Calculated properties

Within r2SCAN, In2AgSr8 (C2/m) is found to have a volume of 40.8 Å³ per atom.
Within r²SCAN+U, Li5Ni3Sn2O10 (P-1) is found to have a volume of 9.4 Å³ per atom.
Within r2SCAN, Mg2Pd3Zn (P4/mmm) is found to have a volume of 15.1 Å³ per atom.
Within r2SCAN, Al3Ni2Ti3 (P-62m) is found to have a volume of 14.7 Å³ per atom.
Within r²SCAN+U, PuTl2Cl6 (P2_1/c) is found to have a volume of 32.4 Å³ per atom.
Within r2SCAN, GaPdSr (P6_3/mmc) is found to have a volume of 24.6 Å³ per atom.
Within r2SCAN, CuNi4Mg5 (P4/mmm) is found to have a volume of 14.0 Å³ per atom.
Within r2SCAN, InZn4Ca5 (P4/mmm) is found to have a volume of 25.2 Å³ per atom.
C22H24N2NiO8 (P-1) was studied in r²SCAN+rVV10, where its volume equals 8.6 Å³ per atom.
Cs4AuBr7 (C2/m) was studied in r²SCAN+rVV10, where its volume equals 42.0 Å³ per atom.
Within r2SCAN, Ag2Pt2Ca7 (Imm2) is found to have a volume of 28.0 Å³ per atom.
Within r²SCAN+rVV10, ZnY6Te2 (Pnma) is found to have a volume of 28.4 Å³ per atom.
Within r2SCAN, La2CaGeN (P4/mmm) is found to have a volume of 24.3 Å³ per atom.
ZnErRbTe3 (Cmcm) was studied in r²SCAN+rVV10, where its volume equals 33.3 Å³ per atom.
Within r²SCAN+U, VMg2NaF8 (Cmmm) is found to have a volume of 11.7 Å³ per atom.
copper(II) fluorosulfate (P-1) was studied in r²SCAN+U+rVV10, where its volume equals 12.7 Å³ per atom.
Within r2SCAN, CuNi2Ti2 (P4/mbm) is found to have a volume of 13.3 Å³ per atom.
Sn4Au2Ag (C2/m) was studied in r2SCAN, where its volume equals 24.2 Å³ per atom.
Within r2SCAN, Sr2Rh3Sn (R-3m) is found to have a volume of 20.6 Å³ per atom.
Within r2SCAN, AlIrMnHf (I-4m2) is found to have a volume of 15.8 Å³ per atom.
Ga3AgCa2Ge4 (P-4m2) was studied in r2SCAN, where its volume equals 20.8 Å³ per atom.
Within r2SCAN, Ag5ZnF8 (I-4) is found to have a volume of 13.0 Å³ per atom.
Pu2HgF7 (Cmmm) was studied in r2SCAN, where its volume equals 19.8 Å³ per atom.
MnAg2GeTe4 (Pmn2_1) was studied in r²SCAN+rVV10, where its volume equals 30.7 Å³ per atom.